Simulation summary

Compound, Space group, Method, Result
LiRhTiO₄, Imma, r2SCAN, average Bader charge of Li 0.91 e; average Bader charge of Rh 1.33 e; average Bader charge of Ti 2.32 e; average Bader charge of O -1.14 e
La2Rh3ZnSn4, P-4m2, r2SCAN, average Bader charge of La 1.58 e; average Bader charge of Rh -1.10 e; average Bader charge of Zn -0.07 e; average Bader charge of Sn 0.05 e
Ti7Co3, P63mc, r2SCAN, average Bader charge of Ti 0.94 e; average Bader charge of Co -2.20 e
Ca₂Pt₄GeSb₃, P4̄m2, r2SCAN, average Bader charge of Ca 1.47 e; average Bader charge of Pt -1.09 e; average Bader charge of Ge 0.28 e; average Bader charge of Sb 0.38 e
Na₃NpV₂S₆, C2/m, r2SCAN, average Bader charge of Na 0.86 e; average Bader charge of Np 1.97 e; average Bader charge of V 1.47 e; average Bader charge of S -1.25 e
Ni₅P₂, Ibam, r2SCAN, average Bader charge of Ni 0.16 e; average Bader charge of P -0.41 e
Sc₃Ni₂RuGa₃, P6̄2m, r2SCAN, average Bader charge of Sc 1.53 e; average Bader charge of Ni -1.19 e; average Bader charge of Ru -1.09 e; average Bader charge of Ga -0.37 e
RhPt₂Zn, P4/mmm, r2SCAN, average Bader charge of Rh 0.00 e; average Bader charge of Pt -0.37 e; average Bader charge of Zn 0.74 e
Nb4ZnGaC2, P-6m2, r2SCAN, average Bader charge of Nb 1.28 e; average Bader charge of Zn -0.64 e; average Bader charge of Ga -0.71 e; average Bader charge of C -1.89 e
Y₆IrO₁₂, R3̄, r2SCAN, average Bader charge of Y 2.24 e; average Bader charge of Ir 2.31 e; average Bader charge of O -1.31 e
FeRh2Ir2, Immm, r2SCAN, average Bader charge of Fe 0.76 e; average Bader charge of Rh 0.01 e; average Bader charge of Ir -0.38 e
Li4TlBr5, P3m1, r2SCAN+rVV10, average Bader charge of Li 0.90 e; average Bader charge of Tl 0.63 e; average Bader charge of Br -0.84 e
Ce₂NiB₁₀, Pbam, r2SCAN, average Bader charge of Ce 1.73 e; average Bader charge of Ni -0.01 e; average Bader charge of B -0.34 e
ThRh₂Cd, P4/mmm, r2SCAN, average Bader charge of Th 1.62 e; average Bader charge of Rh -0.86 e; average Bader charge of Cd 0.10 e
YMn₆Ga₆, Imm2, r2SCAN, average Bader charge of Y 1.64 e; average Bader charge of Mn 0.14 e; average Bader charge of Ga -0.42 e
Ti₂CrAg, P4/mmm, r2SCAN, average Bader charge of Ti 0.97 e; average Bader charge of Cr -0.98 e; average Bader charge of Ag -0.95 e
AuAlSe₂, Ibam, r2SCAN+rVV10, average Bader charge of Au 0.02 e; average Bader charge of Al 2.22 e; average Bader charge of Se -1.12 e
Ra₂SiSe₂S₂, P2₁/m, r2SCAN+rVV10, average Bader charge of Ra 1.53 e; average Bader charge of Si 2.47 e; average Bader charge of Se -1.33 e; average Bader charge of S -1.43 e
Cs2KMg2Br7, I4/mmm, r2SCAN+rVV10, average Bader charge of Cs 0.85 e; average Bader charge of K 0.89 e; average Bader charge of Mg 1.72 e; average Bader charge of Br -0.86 e
HgAu₂Cl₈, C2/c, r2SCAN+rVV10, average Bader charge of Hg 0.95 e; average Bader charge of Au 0.86 e; average Bader charge of Cl -0.33 e
Ba3CaMg4, P4/mmm, r2SCAN, average Bader charge of Ba 0.89 e; average Bader charge of Ca 1.19 e; average Bader charge of Mg -0.97 e
FeSbO₂Br, P2₁, r2SCAN+U+rVV10, average Bader charge of Fe 1.42 e; average Bader charge of Sb 1.92 e; average Bader charge of O -1.33 e; average Bader charge of Br -0.68 e
Cs₂TeS₂, Cmc2₁, r2SCAN+rVV10, average Bader charge of Cs 0.78 e; average Bader charge of Te 0.37 e; average Bader charge of S -0.97 e
(NH4)2SnCl6, Fm-3m, r2SCAN+rVV10, average Bader charge of N -1.13 e; average Bader charge of H 0.50 e; average Bader charge of Sn 2.14 e; average Bader charge of Cl -0.64 e